Q: What does vdW-DF2 give for CH4/Mo(110), clean surface (undissociated, 0.89 molecules/nm²) (remark: the same calculation in r2SCAN+rVV10 missed its lab check)?
A: The Ead (negative values indicate attraction to the surface) is -0.11 eV.

Task: estimate the RPBE-D3//r2SCAN+rVV10 result for InMe3 adsorbed on bare GaN(10-10) (coverage 1.01 per nm², intact) (remark: not checked against measurements; at best metastable, as a reacted form is lower in r2SCAN+rVV10).
Answer: Ead (negative values indicate attraction to the surface) -1.38 eV

Task: estimate the r2SCAN+rVV10//rev-vdW-DF2 result for CH3NCH2(ads) on CoAl(110) with Al/Co termination (remark: the same calculation in rev-vdW-DF2 missed its lab check; the slab's lower magnetic state isn't used).
Answer: adsorption energy, with more negative values meaning stronger binding -2.35 eV and ΔE_form with CH4, NH3 and H2 gases as the energy reference 1.14 eV

Task: estimate the HSE06-D3//r2SCAN+rVV10 result for HfCp(NMe2)3 adsorbed on a free monolayer of MoS2, with one top S in 16 missing (coverage 0.72 per nm², intact) (remark: not checked against measurements; the gap nearly closes, so it's sensitive to the cell and method).
Answer: Ead (negative values indicate attraction to the surface) -1.19 eV

Task: estimate the r2SCAN+rVV10 result for adsorbed NH3 on a bare monoclinic ZrO2 (-111) surface (undissociated, 0.75 molecules/nm²).
Answer: Ead (negative values indicate attraction to the surface) -1.32 eV

Task: estimate the RPA@PBEsol//r2SCAN+rVV10 result for adsorbed NH3 on β-Si3N4(0001) with surface Si–H and NH densities of 6.0 and 6.0 nm⁻² (undissociated, 0.67 molecules/nm²) (remark: not checked against measurements).
Answer: Ead (negative values indicate attraction to the surface) -0.26 eV

Q: What does r2SCAN+rVV10 give for AlEt2Cl adsorbed on hydroxylated α-Al2O3(0001), with 15.3 bridging OH per nm² (coverage 0.73 per nm², intact) (remark: not checked against measurements; counts from the monomer, though the vapour can be largely dimers)?
A: The Ead (negative values indicate attraction to the surface) is -2.05 eV.

Q: What does r2SCAN+rVV10//rev-vdW-DF2 give for H2 on the (111) surface of iridium precovered with 15.5 zinc atoms per nm² (slab cell with a surface area of 1.03 nm²) (remark: the same calculation in rev-vdW-DF2 missed its lab check on clean surfaces)?
A: The adsorption energy, with more negative values meaning stronger binding is -0.03 eV and the change in adsorption energy relative to the clean surface (positive = weaker binding) is 0.03 eV.

Q: What does r2SCAN+rVV10 give for octafluorocyclobutane adsorbed on bare bixbyite Y2O3(111) (undissociated, 0.52 molecules/nm²) (remark: not checked against measurements)?
A: The Ead (negative values indicate attraction to the surface) is -0.70 eV.

Task: estimate the rev-vdW-DF2 result for GaEt3 adsorbed on bare TiN(100) (coverage 0.86 per nm², intact) (remark: the same calculation in r2SCAN+rVV10 missed its lab check).
Answer: Ead (negative values indicate attraction to the surface) -1.38 eV

Task: estimate the optB88-vdW//rev-vdW-DF2 result for CH2NH on Ru(10-15) (remark: the same calculation in rev-vdW-DF2 missed its lab check).
Answer: adsorption energy, with more negative values meaning stronger binding -2.29 eV and ΔE_form with CH4, NH3 and H2 gases as the energy reference 0.06 eV

Q: What does rev-vdW-DF2//r2SCAN+rVV10 give for adsorbed CO on clean AlN(10-10) (undissociated, 1.08 molecules/nm²) (remark: not checked against measurements)?
A: The Ead (negative values indicate attraction to the surface) is -0.85 eV.

Task: estimate the HSE06-D3//r2SCAN+rVV10 result for AlCl3(ads) on surface-fluorinated wurtzite-structure ZnO(10-10) with 11.9 F per 100 Å² (undissociated, 0.75 molecules/nm²) (remark: not checked against measurements; counts from the monomer, though the vapour can be largely dimers; the surface is metastable, as it has a lower form; at best metastable, as a reacted form is lower in r2SCAN+rVV10; a bond of the surface opens).
Answer: Ead (negative values indicate attraction to the surface) -2.15 eV

Q: What does r2SCAN+rVV10 give for SiCl4 adsorbed on amorphous SiO2 with 2.1 OSiMe3 and 2.1 OH per nm² (coverage 0.69 per nm², intact) (remark: not checked against measurements; one small patch, and a learned potential made the glass)?
A: The Ead (negative values indicate attraction to the surface) is -0.45 eV.

Task: estimate the RPBE//rev-vdW-DF2 result for Al(N(CH3)2)I2(ads) on Al3Ti(110) with outermost Al layer (remark: the same calculation in rev-vdW-DF2 missed its lab check).
Answer: adsorption energy, with more negative values meaning stronger binding -1.36 eV and energy of formation from Al(s), CH4(g), NH3(g), HI(g) and H2(g) -1.16 eV

Q: What does RPBE//rev-vdW-DF2 give for NO surface species on a TaSi2(10-12) slab with silicon termination (remark: the same calculation in rev-vdW-DF2 missed its lab check; the surface itself rearranges)?
A: The adsorption energy, with more negative values meaning stronger binding is -2.05 eV and the ΔE_form with NH3, H2O and H2 gases as the energy reference is 2.05 eV.

Task: estimate the optB88-vdW//rev-vdW-DF2 result for W(CO)6 adsorbed on Si-terminated tetragonal WSi2(112) (remark: the same calculation in rev-vdW-DF2 missed its lab check).
Answer: adsorption energy, with more negative values meaning stronger binding -0.85 eV and formation energy (reference phases: W(s), CH4(g), H2O(g), H2(g)) 9.98 eV

Q: What does optB88-vdW//rev-vdW-DF2 give for Si3H8* on the Si-terminated RhSi(011) surface (MnP structure type, axes b < a < c) (remark: the same calculation in rev-vdW-DF2 missed its lab check; some starts fell apart, so it may be short-lived)?
A: The adsorption energy, with more negative values meaning stronger binding is -0.88 eV and the formation energy referenced to gas-phase SiH4 and H2 is -0.68 eV.

Q: What does ωB97M-V//r2SCAN+rVV10 give for adsorbed H2Se on hydroxylated anatase-TiO2(001), 4.7 terminal OH/nm² (undissociated, 0.78 molecules/nm²) (remark: not checked against measurements; the real surface's reconstruction is left out)?
A: The Ead (negative values indicate attraction to the surface) is -0.35 eV.

Task: estimate the r2SCAN+rVV10//rev-vdW-DF2 result for HCl adsorbed on Si-terminated C49-TiSi2(021) (axes a < c < b) (remark: the same calculation in rev-vdW-DF2 missed its lab check).
Answer: adsorption energy, with more negative values meaning stronger binding -0.24 eV

Q: What does HSE06-D3//r2SCAN+rVV10 give for H2O on amorphous HfO2 (6.7 F per nm²) (undissociated, 0.84 molecules/nm²) (remark: not checked against measurements; one small patch, and a learned potential made the glass; the surface is metastable, as it has a lower form; a bond of the surface opens)?
A: The Ead (negative values indicate attraction to the surface) is -1.32 eV.

Q: What does rev-vdW-DF2//r2SCAN+rVV10 give for HF adsorbed on H-terminated 4H-SiC(0001), with one H on each top Si atom (undissociated, 1.02 molecules/nm²) (remark: not checked against measurements)?
A: The Ead (negative values indicate attraction to the surface) is -0.10 eV.

Q: What does ωB97M-V//r2SCAN+rVV10 give for GaMe3 adsorbed on bare β-Ga2O3(010) (undissociated, 0.73 molecules/nm²) (remark: not checked against measurements; the surface is metastable, as it has a lower form; at best metastable, as a reacted form is lower in r2SCAN+rVV10)?
A: The Ead (negative values indicate attraction to the surface) is -1.48 eV.

Q: What does RPBE//rev-vdW-DF2 give for Ru(dmbd)(CO)3 adsorbed on Ru/Si-terminated CsCl-type RuSi(110) precovered with 1.2 dmbd per nm² (1.7 nm² cell, dmbd: 2,3-dimethylbutadiene) (remark: the same calculation in rev-vdW-DF2 missed its lab check on clean surfaces)?
A: The adsorption energy, with more negative values meaning stronger binding is 0.34 eV and the change in adsorption energy relative to the clean surface (positive = weaker binding) is -0.21 eV.